First-principles data

r2SCAN+rVV10//rev-vdW-DF2 run on reaction Ir(Me-amd)(CO)₂* → Ir(CH₃NC(CH₃)NCH₂)(CO)₂* + H* on Ir(111) precovered with 23.6 B per nm², 1.61 nm² cell, Me-amd: N,N'-dimethylacetamidinate (remark: the same calculation in rev-vdW-DF2 missed its lab check on clean surfaces' barriers; the surface itself rearranges; the layer rearranges into a higher form than its reference, and a lower one may exist; the search may have missed a lower arrangement of the layer; the barrier may be too low, as DFT didn't follow the whole path) finished: activation energy from the adsorbed reactant = 0.94 eV, activation energy of the reverse reaction from the separately adsorbed products = 3.45 eV, transition-state energy referenced to the vapor-phase reactant = -2.54 eV
r2SCAN+rVV10 run on capacitor at V = 0 (film: wurtzite Al₀.₆₇Sc₀.₃₃N (0001), both electrodes: TiN (111) with Ti termination), 8 cation planes thick, ordered alloy with zigzag chains of the rarer cation, rock-salt TiN strained to fit the film, abrupt single-domain model, with Ru in place of the metal of the electrode's first plane at its top interface, polarized toward the top interface, at the interface that the polarization points away from (remark: not checked against measurements; the electrode is strained by up to 5.6%) finished: areal density of Sc(film)–Ti(electrode) contacts = 14.5 per nm², minimum Sc(film)–Ti(electrode) interatomic distance d_min = 2.69 Å, mean interfacial bond length between film Sc and electrode Ti = 3.17 Å
DFT (r2SCAN) run on corundum (alumina), Zn at the Al position adjacent to C at the O position, charge +1, C1 symmetry, atom: the defect's C, with 2 O, 1 Zn and 2 Al as neighbours finished: single-atom spring constant k_max along the stiffest direction with all other atoms clamped = 28.3 eV/Å², on-site force constant along the intermediate principal axis (all other atoms fixed) = 21.8 eV/Å², lowest eigenvalue of the single-atom Hessian (all other atoms frozen) = 14.2 eV/Å²
r2SCAN on r2SCAN+rVV10 geometries run on amorphous SiO2 of ordinary density, built by bond switching, reaction Si-O + HBr → Si-Br + H-O of one molecule with one Si-O bond, at one 1.6 Å bond picked as typical, with the attacked Si bonded to 4 O, and the leaving O to 2 Si at an angle of 147° to the bond (remark: barely checked against measurements; the glass is a bond-switching model; probably about 0.2 eV too low, to judge by coupled cluster on molecules; the highest of 3 saddles; the attacked bond doesn't fully break; a higher saddle may lie on the way) finished: reaction barrier measured from the free molecule and the empty glass = 2.32 eV, activation energy relative to the molecule's lowest-energy state next to the bond = 1.97 eV